Simulation summary

compound  space group  method  result
TaW3  P2/m  r2SCAN  G 130 GPa; E-modulus 339 GPa; negative ratio of transverse to axial strain 0.31; density 18.6 g/cm3; bulk modulus B 292 GPa; universal anisotropy 0.08
YPd4Au8  I4/mmm  r2SCAN  ε′(633 nm) -5.1; ε2 at 633 nm 18
Zr2Fe3Sn  P63/mmc  r2SCAN  formation energy from the elements -0.2 eV per atom
VCo5Ni6  Immm  r2SCAN  distance between nearest cobalt atoms 2.42 Å; distance between nearest nickel atoms 2.43 Å; dNN(V–Co) 2.46 Å
CsMnIn2Cl5  I4/mcm  r2SCAN+U+rVV10  AFM ordering temperature (TN) 3.9 K; T_MFA 5.4 K; Weiss constant θ -5.4 K; total magnon bandwidth W_mag 0.56 meV; maximum magnon velocity v_max 0.37 km/s; slowest spin-wave velocity vsw 0.29 km/s
Sc2Co5CuB2  P4/mbm  r2SCAN  average volume per atom 11 Å³ per atom
C24H20N2O10Pb2  P-1  HSE06  calculated VBM–CBM gap 4.6 eV
V6GaP  Pm-3  r2SCAN  local magnetic moment on V 0.12 Bohr magnetons